Computed values

With LAK with a full core hole on r²SCAN geometries, we obtain for an O atom (neighbours Ga at 1.87 Å (which has 4 O), Ga at 2.09 Å (5 O), Zn at 2.15 Å (4 O), Zn at 2.29 Å (5 O), In at 2.32 Å (6 O)) in a-InGaZnO4 model prepared by cooling at 270 K/ps (defect-free, quenched sample 4, rearranged to a lower form, 1 eV broadening, energy scale calibrated to ZnO's measured peak) (remark: such values missed their lab check; a learned potential made the glass) an O K-edge XANES onset energy at σ = 0.25 Mb of 532.37 eV, a centre of gravity of the oxygen K-edge X-ray absorption spectrum over 528–548 eV of 538.47 eV, an O K-edge XAS peak position (1st of 3 peaks) of 534.4 eV, an O K-edge XAS peak position (peak 2 of 3) of 538.4 eV and an energy of the 3rd of 3 peaks in the O K-edge XAS spectrum of 541.0 eV.